Relaxed structures from a DFT study of interstitial Rh in GaN (P63mc)

They can include metastable forms, forms that only their symmetry keeps from distorting, and reference structures, such as a clean host or a free molecule. Many lattices were held, and may come from another functional. Learned potentials proposed many of the starting structures, and made any amorphous part.

A supercell with the defect (78 Ga, 78 N and 1 Rh atoms, charge +1, net moment 2 μB), relaxed in HSE06:
157
Lattice="11.1438 -2.7574 5.1846 -1.592 -8.2721 10.3692 6.3679 -5.5148 -10.3692" pbc="T T T"
N 7.945 -6.449 -8.418
Ga 6.355 -7.366 -7.776
N 6.366 -7.356 -5.826
N 12.73 -7.353 -5.828
N 9.547 -7.349 -5.819
N 4.772 -4.598 -5.822
Ga 6.383 -9.19 -5.188
Ga 9.557 -9.187 -5.187
Ga 4.783 -6.431 -5.182
Ga 7.949 -6.434 -5.189
Ga 11.145 -6.441 -5.183
N 6.371 -9.186 -3.234
N 9.556 -9.178 -3.222
N 12.742 -9.188 -3.234
N 15.916 -9.194 -3.232
N 4.781 -6.431 -3.229
N 7.947 -6.423 -3.241
N 11.155 -6.426 -3.239
N 3.187 -3.673 -3.231
N 6.361 -3.672 -3.229
Ga 4.789 -10.114 -2.592
Ga 7.957 -10.104 -2.615
Ga 11.154 -10.105 -2.615
Ga 14.329 -10.111 -2.593
Ga 12.735 -7.353 -2.591
Ga 15.902 -7.359 -2.589
Ga 6.368 -7.349 -2.592
Ga 9.55 -7.312 -2.647
Ga 4.774 -4.594 -2.591
Ga 7.953 -4.586 -2.597
N 6.247 -12.936 -0.695
N 7.928 -10.089 -0.653
N 11.178 -10.09 -0.653
N 9.551 -7.215 -0.691
N 11.157 -4.575 -0.651
N 4.77 -10.115 -0.637
N 14.337 -10.114 -0.637
N 3.185 -7.354 -0.635
N 6.365 -7.343 -0.636
N 12.739 -7.346 -0.637
N 4.772 -4.592 -0.637
N 7.952 -4.568 -0.644
N 3.174 -1.842 -0.639
Ga 7.762 -12.059 -0.125
Ga 11.34 -12.059 -0.123
Ga 9.554 -8.966 -0.123
Ga 4.714 -11.948 0.002
Ga 14.39 -11.946 0.003
Ga 3.183 -9.188 0.008
Ga 6.346 -9.176 0.009
Ga 12.762 -9.178 0.009
Ga 4.77 -6.427 0.004
Ga 7.928 -6.384 0.002
Ga 11.177 -6.387 0
Ga 14.334 -6.428 0.001
Ga 3.181 -3.681 0.002
Ga 6.359 -3.669 -0.001
Ga 1.562 -0.97 0.002
Rh 9.551 -11.031 0.881
N 4.751 -11.951 1.949
N 11.152 -6.423 1.948
N 9.554 -3.681 1.947
N 9.546 -14.729 1.957
N 7.884 -11.989 1.998
N 11.215 -11.988 2
N 14.348 -11.95 1.952
N 3.179 -9.188 1.958
N 6.343 -9.177 1.959
N 12.76 -9.179 1.959
N 9.552 -9.113 2
N 1.597 -6.432 1.964
N 4.772 -6.428 1.957
N 7.951 -6.418 1.951
N 3.182 -3.679 1.956
N 6.363 -3.676 1.951
Ga 6.31 -12.897 2.61
Ga 9.55 -12.937 2.648
Ga 12.788 -12.898 2.613
Ga 4.758 -10.114 2.594
Ga 7.896 -10.074 2.648
Ga 14.344 -10.112 2.597
Ga 3.185 -7.352 2.599
Ga 6.36 -7.338 2.596
Ga 9.552 -7.296 2.611
Ga 12.743 -7.34 2.596
Ga 1.595 -4.597 2.598
Ga 4.773 -4.592 2.594
Ga 7.955 -4.582 2.59
Ga 11.144 -4.592 2.589
Ga 3.17 -1.849 2.596
Ga 6.372 -1.846 2.591
Ga 11.208 -10.074 2.652
N 14.299 -15.636 4.539
N 1.597 -10.111 4.541
N 4.773 -10.114 4.544
N 12.734 -7.355 4.548
N 7.954 -4.594 4.54
N 11.123 -4.616 4.541
N 6.351 -12.871 4.554
N 9.552 -12.869 4.569
N 12.745 -12.876 4.558
N 7.955 -10.111 4.569
N 11.151 -10.106 4.574
N 3.189 -7.352 4.554
N 6.37 -7.353 4.55
N 9.549 -7.348 4.554
N 1.604 -4.594 4.553
N 4.777 -4.594 4.551
Ga 12.722 -14.713 5.191
Ga 7.948 -11.956 5.184
Ga 11.153 -11.952 5.187
Ga 4.766 -11.948 5.191
Ga 3.184 -9.193 5.18
Ga 6.356 -9.193 5.186
Ga 9.551 -9.185 5.187
Ga 12.748 -9.186 5.202
Ga 1.597 -6.432 5.179
Ga 4.779 -6.432 5.181
Ga 7.962 -6.427 5.178
Ga 11.142 -6.444 5.191
Ga 6.37 -3.675 5.18
Ga 9.542 -3.683 5.184
N 12.728 -14.707 7.141
N 7.958 -11.955 7.133
N 11.148 -11.945 7.137
N 3.183 -9.194 7.134
N 6.368 -9.206 7.13
N 9.553 -9.193 7.138
N 1.585 -6.437 7.146
N 4.788 -6.438 7.147
N 7.976 -6.429 7.127
N 11.149 -6.441 7.14
Ga -0.03 -7.371 7.717
Ga 6.403 -7.372 7.721
Ga 9.556 -12.86 7.766
Ga 12.734 -12.868 7.774
Ga 1.592 -10.11 7.773
Ga 4.773 -10.111 7.776
Ga 7.965 -10.12 7.766
Ga 11.147 -10.109 7.774
Ga 3.185 -7.36 7.753
Ga 9.561 -7.357 7.771
N 4.778 -10.106 9.731
N 7.978 -10.127 9.718
N 11.154 -10.106 9.729
N 3.183 -7.386 9.715
N 6.489 -7.419 9.677
N 9.582 -7.357 9.722
Ga 7.969 -11.953 10.362
Ga 11.156 -11.944 10.354
Ga 3.179 -9.213 10.376
Ga 6.395 -9.24 10.367
Ga 9.557 -9.192 10.353
N 11.145 -11.96 12.306
N 6.374 -9.206 12.315
N 9.539 -9.188 12.306
Ga 7.96 -10.122 12.957

A supercell with the defect (78 Ga, 78 N and 1 Rh atoms, charge +1), relaxed in HSE06:
157
Lattice="11.1438 -2.7574 5.1846 -1.592 -8.2721 10.3692 6.3679 -5.5148 -10.3692" pbc="T T T"
N 7.891 -6.423 -8.291
Ga 6.308 -7.385 -7.7
N 6.355 -7.366 -5.777
N 9.547 -7.351 -5.837
N 12.749 -7.364 -5.776
N 4.801 -4.615 -5.847
Ga 6.365 -9.204 -5.166
Ga 9.543 -9.185 -5.187
Ga 4.769 -6.437 -5.167
Ga 7.958 -6.436 -5.179
Ga 11.136 -6.438 -5.187
N 3.184 -3.782 -3.35
N 6.369 -9.199 -3.22
N 9.55 -9.187 -3.233
N 12.727 -9.202 -3.227
N 15.903 -9.201 -3.23
N 4.777 -6.45 -3.223
N 7.96 -6.434 -3.227
N 11.138 -6.436 -3.241
N 6.362 -3.675 -3.218
Ga 4.776 -10.11 -2.594
Ga 7.964 -10.105 -2.595
Ga 11.134 -10.111 -2.595
Ga 14.31 -10.117 -2.583
Ga 6.372 -7.358 -2.595
Ga 12.723 -7.36 -2.614
Ga 15.926 -7.362 -2.601
Ga 9.552 -7.35 -2.592
Ga 4.774 -4.612 -2.601
Ga 7.957 -4.597 -2.588
N 3.181 -2.248 -0.951
N 6.372 -12.767 -0.659
N 12.72 -7.364 -0.672
N 11.138 -4.603 -0.659
N 4.77 -10.089 -0.64
N 7.966 -10.054 -0.638
N 11.145 -10.093 -0.64
N 14.326 -10.11 -0.634
N 3.18 -7.354 -0.639
N 6.379 -7.353 -0.643
N 9.56 -7.34 -0.639
N 4.807 -4.639 -0.643
N 7.968 -4.598 -0.634
Ga 14.331 -6.48 -0.087
Ga 4.743 -11.896 0.009
Ga 11.184 -11.897 0.017
Ga 14.336 -11.943 0.005
Ga 6.364 -9.169 0.001
Ga 9.565 -9.16 0.006
Ga 12.739 -9.183 -0.003
Ga 4.79 -6.462 -0.003
Ga 7.967 -6.434 -0.002
Ga 11.152 -6.429 -0.007
Ga 3.18 -3.842 0.021
Ga 6.381 -3.699 0.008
Ga 9.56 -3.684 -0.002
Ga 7.964 -11.808 0.091
Ga 1.213 -0.836 0.227
N 4.779 -11.945 1.95
N 12.729 -9.208 1.948
N 1.592 -6.429 1.947
N 4.779 -6.431 1.949
N 3.18 -3.675 1.95
N 14.327 -11.953 1.956
N 7.96 -11.929 2.005
N 11.144 -11.95 1.961
N 3.185 -9.189 1.951
N 6.37 -9.187 1.952
N 9.554 -9.188 1.959
N 7.961 -6.439 1.952
N 11.148 -6.433 1.954
N 6.367 -3.675 1.961
N 9.548 -3.679 1.956
N 9.615 -14.697 2.082
Ga 12.742 -12.869 2.602
Ga 9.559 -12.834 2.65
Ga 4.779 -10.102 2.586
Ga 7.96 -10.077 2.625
Ga 11.142 -10.107 2.599
Ga 14.325 -10.115 2.592
Ga 12.735 -7.37 2.576
Ga 3.185 -7.345 2.577
Ga 6.368 -7.349 2.593
Ga 9.555 -7.348 2.593
Ga 1.583 -4.595 2.596
Ga 4.776 -4.597 2.597
Ga 7.958 -4.607 2.586
Ga 11.147 -4.593 2.577
Ga 3.18 -1.835 2.576
Ga 6.359 -12.832 2.65
Ga 6.426 -1.87 2.669
N 1.597 -10.12 4.537
N 4.791 -10.119 4.53
N 11.128 -10.128 4.548
N 6.363 -7.357 4.545
N 9.541 -7.357 4.547
N 12.698 -7.4 4.536
N 3.19 -7.344 4.525
N 1.587 -4.588 4.541
N 4.759 -4.594 4.544
N 7.914 -4.61 4.539
N 11.043 -4.608 4.546
N 14.333 -15.626 4.553
N 6.367 -12.859 4.58
N 9.545 -12.862 4.579
N 12.732 -12.87 4.552
N 7.957 -10.104 4.564
Ga 3.207 -9.185 5.127
Ga 12.739 -14.699 5.203
Ga 11.141 -11.953 5.199
Ga 4.77 -11.945 5.197
Ga 7.955 -11.938 5.208
Ga 14.318 -11.939 5.184
Ga 6.364 -9.189 5.192
Ga 9.549 -9.192 5.189
Ga 12.716 -9.222 5.181
Ga 11.128 -6.456 5.191
Ga 1.603 -6.427 5.16
Ga 4.778 -6.432 5.174
Ga 7.95 -6.444 5.188
Ga 6.342 -3.692 5.2
Ga 9.458 -3.682 5.189
N 12.74 -14.71 7.147
N 7.955 -11.947 7.15
N 11.144 -11.949 7.145
N 3.214 -9.198 7.069
N 6.372 -9.192 7.146
N 9.554 -9.191 7.137
N 1.598 -6.416 7.111
N 4.784 -6.431 7.128
N 7.957 -6.437 7.142
N 11.137 -6.433 7.144
Ga 1.593 -10.206 7.495
Ga 0.008 -7.346 7.719
Ga 3.187 -7.347 7.721
Ga 9.545 -12.874 7.765
Ga 12.738 -12.867 7.769
Ga 4.776 -10.107 7.771
Ga 7.966 -10.112 7.775
Ga 11.146 -10.106 7.766
Ga 6.367 -7.355 7.776
Ga 9.545 -7.359 7.779
Rh 1.593 -8.726 9.549
N 4.879 -10.122 9.739
N 8.004 -10.119 9.727
N 11.158 -10.101 9.713
N 6.368 -7.352 9.738
N 9.551 -7.352 9.732
N 3.187 -7.255 9.714
Ga 11.129 -11.944 10.309
Ga 6.463 -9.19 10.379
Ga 9.576 -9.188 10.36
Ga 3.564 -9.109 10.601
N 11.118 -11.954 12.251
N 6.383 -9.194 12.335
N 9.553 -9.189 12.314
Ga 7.977 -10.117 12.963
